Simulation summary

AlN, zirconium dopant on an aluminum site, charge 0, spin 1/2, about Cs symmetry, nucleus: N with 3 Al at 1.87 Å and 1 Zr at 2.22 Å, 2.22 Å from the atom with the most spin; DD-PBE0 on HSE06 geometries; isotropic ¹⁴N hfcc -2.67 MHz; dipolar hyperfine coupling T of ¹⁴N (A∥ = A_iso + 2T) 1.59 MHz; CQ(¹⁴N) 0.46 MHz; Voronoi spin population of the atom 0.053 electrons
Mn substituting for Si at the (113) twin boundary in C54 TiSi2, substituting for Si 2.1 Å from the boundary plane, one solute atom per 0.72 nm², with a the shortest axis and c the longest; r2SCAN meta-GGA (remark: not checked against measurements); impurity segregation energy with respect to a substitutional lattice site in bulk TiSi₂ (negative if bound) -0.65 eV
Si on Al's site with added H near the interface of amorphous Al2O3 on amorphous InGaZnO4, 0.9 Å into the amorphous Al2O3 from interface 1; HSE06 hybrid DFT (remark: one site in one model; the passivant doesn't stay bonded at the defect); total spin magnetization in charge state +1 1 μB; maximum Hirshfeld spin moment on a single atom (H), charge state +1 0.57 μB
clean InP(110) surface, Hf atom (bonded to 4 N, and to P of the surface) of intact adsorbed Hf(NMe2)4, at a coverage of 0.68/nm²; r2SCAN on r2SCAN+rVV10 geometries; ground-state Bader charge of Hf 2.31 e; q_Bader(Hf) with the core hole (hole charge included) 2.25 e; adsorbate's uptake of Bader electrons in response to core ionisation (overstates the charge transfer) 0.34
charge-compensated Tm-doped tetragonal Hf₀.₅Zr₀.₅O₂ (P42/nmc) with Tm on 18.8% of cation sites and vacancies on 4.69% of O sites, σ = 0, single SQS configuration, Hf₁₃Zr₁₃Tm₆O₆₁; HSE06 on r2SCAN+rVV10 geometries (remark: not checked against measurements; the polar phase is strongly distorted; nearer to cubic than to tetragonal; 4f levels left out); highest occupied level relative to that of the polar Pca2_1 phase, aligned at the anions 0.02 eV; conduction band minimum relative to that of the polar Pca21 phase (aligned at the anions) 0.68 eV
hydroxylated m-HfO₂(1̄11) with terminal and bridging OH coverages of 2.3 and 2.3 nm⁻², C atom (bonded to 3 H and C; one of 2 alike) of intact adsorbed SiH3(NEt2), at a coverage of 0.76/nm²; HSE06 ΔSCF on r2SCAN+rVV10 geometries (remark: not checked against measurements); core-level C 1s binding-energy shift (relative to C bonded to 3 H and C in gaseous SiH3(NEt2)) -0.95 eV
Si-O bond breaking by F⁻ in the water-solvated Si(CH₃)(OH)₂-OSiH₃ cluster model of a low-dielectric-constant organosilicate, 2 additional explicit H₂O, etchant at 1 mol L⁻¹, associative reaction path; ωB97M-V/SMD//B3LYP-D4 (remark: this method missed its lab check); Gibbs energy change ΔG for forming the prereaction complex from the separated reactants at 25 °C 4.5 kJ/mol; Gibbs free energy of the first transition state (Si-F bond formation) relative to the separated reactants at 25 °C 39.5 kJ/mol; G(adduct intermediate) − G(separated reactants) at 25 °C 25.1 kJ/mol; Gibbs free energy of TS2 (Si–O bond cleavage) relative to the separated reactants at 25 °C 47.7 kJ/mol; Gibbs energy ΔG of the post-reactive complex relative to the reactants at infinite separation (25 °C) 18.1 kJ/mol
bare In0.5Ga0.5As(110), etch step (*AsH)(*Br)2GaBr → the surface without it + GaBr3(g) (GaBr3 leaving; once the site has reacted with 3 HBr), 1.46 nm² cell; r2SCAN+rVV10 (remark: not checked against measurements; the alloy is an ordered stand-in); E_rxn to the isolated products 1.71 eV
non-crystalline In–Ga–Zn oxide with [In]:[Ga]:[Zn] = 2:3:1, O atom (neighbours Ga at 1.85 Å (which has 5 O), Ga at 2.08 Å (5 O), In at 2.22 Å (6 O)), melt-quench model no. 6, without defects, 1 eV smearing, energy calibration from the experimental ZnO peak position; r2SCAN with a full core hole (remark: such values missed their lab check; a learned potential made the glass); onset energy of the oxygen K-edge NEXAFS spectrum at the 0.25 Mb level 531.51 eV; absorption-weighted mean photon energy ⟨E⟩ at the O K edge from 528 to 548 eV 538.45 eV; O K-edge XAS peak position (1st of 3 peaks) 533.0 eV; energy of the 2nd of 3 peaks in the O K-edge XANES 534.8 eV; energy of the 3rd of 3 peaks in the O K-edge XAS spectrum 538.8 eV
perovskite BaTiO₃ supercell of 8 formula units with 2 Ba replaced by Nd and another 1 Ba removed, stress-free P4mm structure, most stable ordering found, pseudocubic frame with a ≤ b ≤ c; DFT-LDA (remark: not checked against measurements); unit-cell dimension a 3.887 Å; cell parameter along the b axis 3.887 Å; c-axis length 3.916 Å; V per formula unit 59.16 Å3; average cation–anion–cation bond angle between linked octahedra 170.8 deg
otherwise clean InAs(110) surface, reaction H* + H* → H2(g) (recombinative desorption) at two top atoms that face each other across a trough (In-H and As-H), in-plane supercell area 1.57 nm²; r2SCAN+rVV10; zero-point correction to the activation barrier -0.09 eV; zero-point correction to ΔE_rxn, to the separated products -0.09 eV
Be/W co-substituted anatase TiO₂ with 1 Be and 1 W on the Ti sublattice per 16 f.u., stress-free P1 structure, lowest-energy arrangement identified, parent anatase axes, a ≤ b; DFT-LDA (remark: the same calculation in r2SCAN+rVV10 missed its lab check; the cell is polar, so this may be a frozen ferroelectric's response); soft-mode frequency (E ∥ a) 225 1/cm; soft-mode frequency along the b axis 247 1/cm; soft-mode frequency ωs in the c direction 328 1/cm; relative weight of the soft mode in the phonon part of the permittivity (E ∥ a) 0.13; soft-mode share of the b-axis lattice permittivity 0.12; soft-mode fraction of the ionic dielectric tensor component ε_ion,cc 0.20
aqueous cleavage of the Si-H bond of Si(OSiH3)2(SiH3)-H (a cluster model of silicon's native oxide) by acid hydrolysis with H3O⁺, with 3 extra water molecules treated explicitly, 1 mol L⁻¹ etchant, direct pathway involving no adduct; LC-ωPBE-D3(BJ)/SMD//B3LYP-D4 (remark: this method missed its lab check; probably too high, as the hydronium must stay beside the bond); Gibbs energy change ΔG for forming the prereaction complex from the separated reactants at 25 °C 42.6 kJ/mol; Gibbs energy of activation Δ‡G from separated reactants (silicon–oxygen bond formation, silicon–hydrogen bond cleavage and 3 hydrogen transfers, T = 25 °C) 121.9 kJ/mol; Gibbs energy ΔG of the post-reactive complex relative to the reactants at infinite separation (25 °C) -41.9 kJ/mol
amorphous In-Ga-Zn oxide (In:Ga:Zn = 3:1:1), O atom (bonded to 3 In and 1 Zn; 3.78 Å from the defect) at interstitial H (charge -1; as a hydroxyl; nearest metals In at 2.4 Å, In at 2.7 Å, In at 2.7 Å, In at 3.0 Å and Ga at 3.2 Å); r2SCAN meta-GGA (remark: not checked against measurements; a learned potential made the glass; the structure isn't a minimum in HSE06; it may ionize in a larger cell; metals trap two of the electrons, and in HSE06 such forms are almost never as stable as charge +1; without the cell's charged background, about 0.2 eV higher per unit of positive charge; with the core hole its sign may differ); O 1s XPS binding energy shift (initial-state approximation) referenced to the mean of all O sites in the defect-free film -0.11 eV; O 1s binding energy shift in the initial-state approximation, relative to the same atom without the defect 0.00 eV
cubic NbC (Fm3̄m, no. 225), bismuth dopant on a carbon site; r2SCAN meta-GGA (remark: not checked against measurements); solution energy of Bi relative to bulk Bi and diamond 9.01 eV
cubic ZrC (Fm3̄m, no. 225), solute In atoms, element-rich limits at μi = μi(pure element) or where a vacancy formation energy reaches zero, other compounds neglected; RPBE on r2SCAN geometries (remark: the same calculation in r2SCAN missed its lab check; this route is in doubt); equilibrium Ea for Zr-vacancy-assisted diffusion from the ground-state site, Zr-rich 9.02 eV; C-rich equilibrium activation enthalpy of diffusion via V_Zr, with its most stable site as the zero of energy 7.90 eV
indium gallium oxide (amorphous, 1 In per 1 Ga), O atom (neighbours Ga at 2.09 Å (which has 5 O), In at 2.13 Å (5 O), In at 2.25 Å (5 O), In at 2.51 Å (6 O)), melt-quench model no. 8, without defects, 1 eV smearing, energy calibration from the experimental ZnO peak position; r2SCAN with a full core hole (remark: such values missed their lab check; a learned potential made the glass); onset energy of the oxygen K-edge NEXAFS spectrum at the 0.25 Mb level 531.28 eV; absorption-weighted mean photon energy ⟨E⟩ at the O K edge from 528 to 548 eV 538.08 eV; O K-edge XAS peak position (1st of 3 peaks) 533.9 eV; energy of the 2nd of 3 peaks in the O K-edge XANES 535.7 eV; energy of the 3rd of 3 peaks in the O K-edge XAS spectrum 537.5 eV
reaction Al(Me-amd)Cl2* → Al(Me-amd)Cl* + Cl* on Al/Cu-terminated η2-CuAl(001) (axes b < c < a), Me-amd: N,N'-dimethylacetamidinate; rev-vdW-DF2 (remark: this method puts whole depositions too far uphill); reaction energy at infinite separation of the adsorbed species -0.54 eV
dissociative electron ionisation of isolated NbCl₅(C₂H₄) (products: NbCl₅, C₂H₄⁺, 2 e⁻); r2SCAN-D4//ωB97X-D3(BJ) (remark: not checked against measurements); 0 K thermochemical limit for the reaction 10.39 eV
corundum (Al₂O₃), bismuth dopant on an aluminum site, charge state +2, free-carrier scattering neglected, directionally averaged; r2SCAN + T-matrix and Boltzmann transport (remark: this method missed its lab check on dopants that give free carriers; the defect's scattering is probably a little low; may not be converged in the phonon mesh); phonon thermal conductivity at 300 K and a defect density of 1 × 10¹⁷ cm⁻³ 39.5 W m-1 K-1; phonon heat conductivity for 1 × 10¹⁸ defects per cubic centimetre at 300 K 39.0 W m-1 K-1; kL (300 K, defect conc. 1e19 cm⁻³) 35.8 W m-1 K-1; lattice thermal conductivity (LTC) with 1 × 10^20 defects/cm^3 at T = 300 K 24.8 W m-1 K-1; lattice thermal conductivity κL (300 K, 1e21 defects/cm³) 9.71 W m-1 K-1
bilayer of WSiGeN4 (N-Si-N-W-N-Ge-N from the bottom) on WSi2N4 midway between AbBcBbA BaAcAaB and AbBcBbA CbBaBbC stacking, sites labeled bottom to top, uppercase for anions and lowercase for cations, strained to the same lattice parameter; HSE06-D3(BJ) on r2SCAN+rVV10 geometries (remark: not checked against measurements); electrostatic potential jump from the vacuum below to the vacuum above -557.8 mV
beta-Si₃N₄ (P6₃/m, no. 176), rhodium at an interstitial site, charge +2, spin 1/2, about Ci symmetry, nucleus: Rh with 6 N at 2.29 to 2.49 Å, part of the defect and with the most spin; r2SCAN on HSE06 geometries; Voronoi spin population of the atom 0.776 electrons
silicon vacancy near the interface between SiO₂ and Si₀.₇₅Ge₀.₂₅(001) strained to the Si lattice, in the Si₀.₇₅Ge₀.₂₅, 7.8 Å away from interface 1, site bonded to 1 germanium and 3 silicon atoms; HSE06 hybrid DFT (remark: one site in one model; this method missed its lab check); Hubbard U of the defect level, U_eff, with q = +1 as the middle charge state 0.23 eV; Hubbard U of the defect level, U_eff, with q = 0 as the middle charge state 0.61 eV; Hubbard U of the defect level, U_eff, with q = -1 as the middle charge state 0.26 eV
pristine RuAl(110), ordered monolayer of the amine C4H11N (R-NH2 → RNH2*, R = butyl), surface density 3.99 molecules per nm², 1 in each cell; optB88-vdW on rev-vdW-DF2 geometries (remark: not checked against measurements; r2SCAN+rVV10's magnetism here may be an artefact; noisy by about 0.05 eV); Φ_bare 4.92 eV